First-principles data

- NO on Ni-terminated delta-Ni2Si(100) (axes b < a < c): detailed balance with unit sticking on optB88-vdW//rev-vdW-DF2 (remark: the same calculation in rev-vdW-DF2 missed its lab check on binding energies) log10 of the desorption rate constant in s⁻¹ (200 °C) -5.6, log10 of the desorption rate constant in s⁻¹ (300 °C) -1.9, log10 of the desorption rate constant in s⁻¹ (400 °C) 0.7
- RhCp(CO)2 adsorbed on Al/Rh-terminated RhAl(110): detailed balance with unit sticking on rev-vdW-DF2 (remark: this method missed its lab check on binding energies) log10 of the desorption rate constant in s⁻¹ (200 °C) -9.0, log10 of the desorption rate constant in s⁻¹ (300 °C) -4.2, log10 of the desorption rate constant in s⁻¹ (400 °C) -0.9
- Si-terminated MoSi2(10-11) slab (hexagonal bulk structure) with HN(CH3)2 adsorbed: detailed balance with unit sticking on r2SCAN+rVV10//rev-vdW-DF2 (remark: the same calculation in rev-vdW-DF2 missed its lab check on binding energies) log10 of the desorption rate constant in s⁻¹ (200 °C) 3.4, log10 of the desorption rate constant in s⁻¹ (300 °C) 5.7, log10 of the desorption rate constant in s⁻¹ (400 °C) 7.4
- Al(EtCp) adsorbed on Al/Co-terminated CoAl(110): detailed balance with unit sticking on RPBE//rev-vdW-DF2 (remark: the same calculation in rev-vdW-DF2 missed its lab check on binding energies) log10 of the desorption rate constant in s⁻¹ (200 °C) -5.3, log10 of the desorption rate constant in s⁻¹ (300 °C) -1.3, log10 of the desorption rate constant in s⁻¹ (400 °C) 1.5